Calculated properties

r2SCAN gives a Zn atom (bonded to 4 O; 2.67 Å from the defect) at interstitial H (charge +1; as a hydroxyl; nearest metals Ga at 2.4 Å, In at 2.5 Å, In at 2.5 Å, Zn at 2.7 Å and Ga at 2.9 Å) in In-Ga-Zn oxide (amorphous, 1:3:2 metal atomic ratio) (remark: such values missed their lab check; a learned potential made the glass) a quadrupole coupling C_Q of ⁶⁷Zn of 19.9 MHz and a field-gradient asymmetry η of 0.86.
r2SCAN+rVV10 predicts that S-substituted polar orthorhombic ZrO2 (Pca2_1) with S on 3.12% of the anion sites (unclamped Zr32O62S2 supercell, homogeneous polarization inversion that interconverts the polar and nonpolar layers) has a volume per cation site (at the transition state) of 35.01 Å³ and a theoretical band gap (at the transition state) of 2.90 eV.
RPBE//rev-vdW-DF2 predicts that the decomposition of Al(CH3)2Cl* to Al(CH3)Cl* + CH3* on acac-covered Al/Sc-terminated Al3Sc(111) at 2.5 acac/nm² (2.03 nm² cell, acac: acetylacetonate) (remark: the barrier may be too high, as the path starts above the reactants' lowest state; it binds differently on the clean surface; the clean surface's cell may differ in width) has an energy of the transition state less that on the clean surface, both relative to the gas of 0.36 eV.
r2SCAN gives rhombohedral gallium oxide [#167] (corundum phase, under uniaxial tensile stress in the [10-10] direction) a stiffness of the softest long-wavelength acoustic wave (at 8.8% tensile strain) of 14.7 GPa.
RPBE on r2SCAN geometries gives Ag diffusion via vacancies in hexagonal molybdenum monocarbide [#187] (on the Mo sublattice, in a pair with one Mo vacancy) (remark: the same calculation in r2SCAN missed its lab check) an activation energy of diffusion at a fixed vacancy concentration of 2.41 eV.
B3LYP-D4/C-PCM with no outer waters predicts that [Al(C6H4O2)3]³⁻(aq) (octahedral, singlet, ligand bound by 6 phenolic O; ligand, in any protonation state: catecholate) has a bond length from Al to the ligand's phenolic O of 1.922 Å.
r2SCAN+rVV10//rev-vdW-DF2 predicts that the reaction HCOOH* → CHOH* + O* on Ir(211) precovered with 1.6 acac per nm² (1.82 nm² cell, acac: acetylacetonate) (remark: the same calculation in rev-vdW-DF2 missed its lab check on clean surfaces' barriers; the layer rearranges into a lower form than its reference; the layer has a lower arrangement that the search missed; counts from the reactant's rearranged layer; the top may be too high, as its layer is in a higher form than the reactant's; the search may have missed a lower arrangement of the layer) has an activation barrier from the adsorbed reactant of 0.80 eV.
r2SCAN on HSE06 geometries gives Cu on B's site in BN [F-43m] (charge -1, spin 1/2, about Cs symmetry, nucleus: N with 3 B at 1.49 to 1.51 Å and 1 Cu at 1.81 Å, 1.81 Å from the atom with the most spin) a quadrupole coupling eQVzz/h of ¹⁴N of -1.58 MHz and a net spin on the atom (in its Voronoi cell) of 0.102 electrons.
r2SCAN predicts that Sb-doped ZnTe (F-43m, 5.6×10²⁰ cm⁻³, 3.12% of Te sites substituted) (neutral impurity under periodic boundary conditions, site-symmetry group -43m, cell constrained to the undoped r2SCAN+rVV10 lattice) (remark: not checked against measurements) has a mean nearest-neighbor distance of Sb of 2.564 Å, a displacement of Sb from the lattice site of 0.00 Å and a mean nearest-neighbor distance of the replaced atom in the undoped host of 2.633 Å.
LDA predicts that Be-Ge co-doped wurtzite GaN with 25% Be and 25% Ge on the cation sites (cell and ions relaxed to zero stress, one Ga24Be12Ge12N48 SQS cell, single ferroelectric domain) (remark: not checked against measurements) has a piezoelectric constant e33 of 0.62 C/m², a piezoelectric constant e31 of -0.33 C/m², a piezoelectric constant e15 of -0.22 C/m² and a piezoelectric constant e31,f of a clamped film of -0.47 C/m².
rev-vdW-DF2 predicts that the reaction cyclo[C(CHCH2)CHCHCHCH]* → cyclo[C(CCH2)CHCHCHCH]* + H* on Ru/Si-terminated CsCl-type RuSi(110) precovered with 14.4 Si per nm² (cell cross-section 0.97 nm^2) (remark: this method missed its lab check on clean surfaces' barriers; the barrier may be too high, as the path starts above the reactants' lowest state; the surface itself rearranges; the layer rearranges into a higher form than its reference, and a lower one may exist) has an energy of the transition state less that on the clean surface, both relative to the gas of 0.62 eV.
r2SCAN ΔSCF on r2SCAN+rVV10 geometries predicts that a Cl atom (bonded to 2 Hf of the surface) of reacted AlCl3 (split into AlCl2 (on Hf and O) and Cl (on Hf)) on bare monoclinic HfO2(001) (coverage 0.95 per nm²) (remark: its lab check passed, but had no case like this; the surface is metastable, as it has a lower form; other products may be lower) has a core-level Cl 2p3/2 binding energy (from the vacuum level of the adsorbate-free surface, calibrated to one measured line) of 204.85 eV.
HISS predicts that V_O near an interface of HfO2/SiO2/Si(001) (2.8 Å into the amorphous HfO2 from interface 3, the second interface of SiO2 with HfO2, at a site bonded to 4 Hf, Fermi level at the VBM of Si, against O2 molecules) (remark: one site in one model; not checked against measurements) has a formation energy (charge 0) of 6.66 eV.
transition-state theory with Eckart tunneling on r2SCAN-D4//ωB97X-D3(BJ) gives the protonolysis reaction InCl3(g) + PH3(g) → In(PH2)Cl2(g) + HCl(g) (remark: the same calculation in ωB97M-V missed its lab check on rates) a log10 of the rate constant in cm³ molecule⁻¹ s⁻¹ (100 °C, high-pressure limit) of -18.4, a log10 of the rate constant in cm³ molecule⁻¹ s⁻¹ (200 °C, high-pressure limit) of -17.3, a log10 of the rate constant in cm³ molecule⁻¹ s⁻¹ (300 °C, high-pressure limit) of -16.5 and a log10 of the rate constant in cm³ molecule⁻¹ s⁻¹ (400 °C, high-pressure limit) of -15.9.
HSE06-D3(BJ)//r2SCAN+rVV10 gives the etch step (*Si)(*SiH)2SiF + H2O2(g) → (*Si)(*SiH)SiF(OH) + *SiH(OH) (H2O2 breaking the Si-Si chain bond) on Si(110), with one H on each top Si atom (1.25 nm² cell) (remark: its k-points omit Γ, so the gap may be too wide) a theoretical gap of the thin slab with its surface states (before the step) of 2.51 eV, a highest occupied level of the slab (before the step, relative to vacuum) of -5.69 eV, a lowest unoccupied level of the slab (before the step, relative to vacuum) of -3.18 eV, a theoretical gap of the thin slab with its surface states (after the step, with any gaseous product gone) of 2.49 eV, a highest occupied level of the slab (after the step, with any gaseous product gone, relative to vacuum) of -5.48 eV and a lowest unoccupied level of the slab (after the step, with any gaseous product gone, relative to vacuum) of -2.99 eV.
r2SCAN gives cubic zirconium nitride [#225] (stretched along [111] with all other stress components relaxed to a constant 2 GPa hydrostatic tension, stress and strain in excess of their hydrostatic values) (remark: past the first instability in r2SCAN) a volume change (at 20% tensile strain) of 11.6 %, a volume change (at 22.5% tensile strain) of 13.5 %, a volume change (at 25% tensile strain) of 15.6 %, a volume change (at 27.5% tensile strain) of 17.7 %, a volume change (at 30% tensile strain) of 19.9 % and a volume change (at 32.5% tensile strain) of 22.2 %.
PBEsol predicts that F transport along the Σ9 (114) symmetric [1-10]-tilt grain boundary in face-centered cubic Rh (remark: the same calculation in r2SCAN missed its lab check) has a segregation energy from its most stable site in bulk Rh (negative if bound) of -0.88 eV.
r2SCAN predicts that GaN (P63mc) with Ti on 6.25% of the Ga sites (2.7×10²¹ cm⁻³) (periodic array of neutral dopants, at the undoped r2SCAN lattice, site symmetry m) (remark: the same calculation in HSE06 missed its lab check; another form is close in energy, and other methods may prefer it; dopant states pin the Fermi level, so the carrier count is an estimate) has a change from spin-orbit coupling in the optical effective mass (undoped host with as many electrons in rigid bands) of 0.0 %.
rev-vdW-DF2 gives the transition state for diffusion of H into the Ni-terminated δ-Ni2Si(100) surface (axes b < a < c, the most weakly bound atom of an adsorbed layer of 9.6 H atoms/nm² (5 per cell), with the others left on the surface, between its most stable site on the surface and that up to 2.15 Å deep) a height of H above the clean surface's top atoms of -0.75 Å, a distance from H to the nearest Ni of 1.54 Å, a distance from H to the nearest Si of 1.82 Å, a distance from H to the nearest other H of the layer of 2.37 Å and a Bader charge of H of -0.28 e.
HSE06 on r2SCAN geometries gives an O atom (bonded to 1 In, 1 Ga and 2 Zn; to 1 Ga and 2 Zn without the defect; 3.21 Å from the defect) at an O vacancy holding one H (charge +1; as H on metal; the missing O was bonded to 1 In and 3 Zn; nearest metals Zn at 1.9 Å, Zn at 2.3 Å, Zn at 2.5 Å, In at 2.8 Å and Zn at 3.8 Å) in In-Ga-Zn oxide (amorphous, 2:1:2 metal atomic ratio) (remark: such values missed their lab check; a learned potential made the glass) a quadrupole coupling C_Q of ¹⁷O of 2.78 MHz.
RPBE//r2SCAN+rVV10 gives the reaction Sn* + 4 F* + 3 Hdmae(g) → Sn vacancy + SnF(dmae)3(g) + 3 HF(g) (dmae = 2-dimethylaminoethoxide) at a top Sn atom (originally bonded to 6 F) on SnF4(001) (1.65 nm² cell) (remark: r2SCAN+rVV10 missed its lab check on which materials etch) an overall reaction energy per atom removed of 2.16 eV.
r2SCAN with half a core hole gives an O atom (neighbours Ga at 2.01 Å (which has 5 O), Ga at 2.03 Å (5 O), In at 2.10 Å (5 O), In at 2.39 Å (6 O)) in In-Ga-Zn oxide (amorphous, 2:3:1 metal atomic ratio) (pristine, quenched model 8, 1 eV broadening, energies calibrated against the measured ZnO peak) (remark: such values missed their lab check; a learned potential made the glass) an onset of the O K-edge absorption (where the cross-section reaches 0.25 Mb) of 531.85 eV, a centroid of the O K-edge absorption (over 528 to 548 eV) of 538.60 eV, a peak energy of the O K-edge absorption (1st of 4 peaks) of 534.4 eV, a peak energy of the O K-edge absorption (2nd of 4 peaks) of 537.8 eV, a peak energy of the O K-edge absorption (3rd of 4 peaks) of 540.0 eV and a peak energy of the O K-edge absorption (4th of 4 peaks) of 545.4 eV.
ωB97M-V/SMD//B3LYP-D4 with no outer waters predicts that aqueous [Fe(C2H3O2)(OH)(H2O)4] (octahedral, quintet, ligand bound by 1 carboxyl O; ligand, in any protonation state: acetate) has a HOMO energy of -8.081 eV, a LUMO energy (may be a diffuse state) of 0.573 eV, a continuum solvation energy of -167.1 kJ/mol and a dipole moment of 9.03 D.
B3LYP-D4/C-PCM with 12 explicit outer waters gives aqueous-phase [Rh(NH3)2(H2O)4]3+ (octahedral, S = 0) a mean bond length from Rh to ammonia of 2.034 Å, a mean bond length from Rh to water of 2.083 Å, a number of hydrogen bonds donated to the outer waters of 11 and a number of hydrogen bonds accepted from the outer waters of 2.
HSE06 ΔSCF on r2SCAN+rVV10 geometries gives a C atom (bonded to 3 H and N; C-N 1.49 Å) of intact adsorbed Hf(NEtMe)4 on amorphous SiO2 surface with F at an areal density of 4.1 atoms/nm² (surface coverage 0.69 nm⁻²) (remark: its lab check passed, but had no case like this; one small patch, and a learned potential made the glass; the surface is metastable, as it has a lower form) a core-level C 1s binding energy (from the vacuum level of the adsorbate-free surface, calibrated to one measured line) of 291.59 eV.
r2SCAN molecular dynamics predicts that one impact of a neutral 5 eV Cl atom on bare amorphous InGaZnO4 (normal incidence, aimed 0.1 Å from the highest In atom, on a line passing 1.69 Å from O at the top and 0.10 Å from In 1.2 Å below the top, slab at 0 K, depth measured below the host's highest atom, negative above it) (remark: one trajectory, not a mean; a learned potential made the glass) has a kinetic energy of the projectile (at 1.3 fs) of 5.17 eV, a kinetic energy of the projectile (at 13.1 fs) of 5.37 eV, a kinetic energy of the projectile (at 24.6 fs) of 5.56 eV, a kinetic energy of the projectile (at 36.4 fs) of 4.40 eV, a kinetic energy of the projectile (at 47.5 fs) of 0.31 eV and a kinetic energy of the projectile (at 64.3 fs) of 1.41 eV.
RPBE predicts that diffusion of the interstitial H along the (101)[010] symmetric tilt grain boundary in θ-CuAl2 (remark: not checked against measurements; a lower structure of the clean boundary exists) has a segregation energy from the same defect in bulk CuAl2 (negative if bound) of -0.06 eV.
RPBE gives NbN [Fm-3m] (in uniaxial strain normal to (110), lateral lattice held) (remark: not checked against measurements; in r2SCAN the structure is unstable, or nearly so, even before it's strained; earlier instabilities weren't tested) an ideal strength in uniaxial strain (first peak of the true stress) of 43.4 GPa and an engineering tensile strain at the peak stress of 33 %.
HSE06 on r2SCAN geometries predicts that Pd substituting for Ge at the 90° Shockley partial in cubic germanium [#227] (Burgers vector 1/6⟨112⟩, line along ⟨110⟩, glide plane (111), core structure: glide set, with the double-period reconstruction, one defect per 16.1 Å of line) (remark: the same calculation in r2SCAN missed its lab check in Si; an electronic state is unsure) has a binding energy to the dislocation (positive if they attract, Fermi level at mid-gap, charge -2 at the core and 0 in the bulk) of 1.25 eV, a binding energy to the dislocation (positive if they attract, charge 0) of 1.09 eV and a binding energy to the dislocation (positive if they attract, charge -1) of 1.21 eV.
r2SCAN predicts that an isolated [100] nanowire with a diameter of 0.48 nm, made of cubic purple plague [#225] (Al4Au2 per period, 6 atoms in total) (remark: this method missed its lab check on elements' work functions) has a work function of 4.02 eV.
PBEsol on HSE06 geometries gives Fe(Si) in beta-silicon carbide (3C polytype, charge +1, spin 1/2, about D2d symmetry, nucleus: Si with 4 C at 1.88 to 1.92 Å, 3.09 Å from the atom with the most spin, mean of 4 alike) (remark: the ground state is unsure; may be spin-contaminated; not a gapped ground state in this method) a net spin on the atom (in its Voronoi cell) of 0.009 electrons.
RPBE predicts that diffusion of the interstitial N along the coincidence interface of RhAl(110) with O-terminated α-quartz SiO2(0001) (periodic interface cell with 10:6 surface cells, 0° between the lattices, SiO2 strain 0.9% × -1.1%) (remark: the same calculation in r2SCAN missed its lab check; an idealized interface; metastable, as the host can rebuild around the defect) has a migration barrier (along [001]) of 2.21 eV, a migration barrier (along [1-10]) of 1.91 eV, a migration barrier in the easiest direction minus the bulk's of 1.76 eV and a migration barrier in the easiest direction minus the bulk's, plus the segregation energy of -1.17 eV.